Si-terminated IrSi(011) slab (axes b < a < c) carrying adsorbed Ir(PF₃)₄ by rev-vdW-DF2 (remark: some starts fell apart, so it may be short-lived) → shortest Ir–Si bond length between adsorbate and surface 2.54 Å, shortest bond from adsorbate Ir to surface Ir 3.03 Å, shortest P–Ir bond length between adsorbate and surface 2.34 Å, longest iridium-phosphorus bond length in the adsorbate 2.49 Å, longest fluorine-phosphorus bond length in the adsorbate 1.76 Å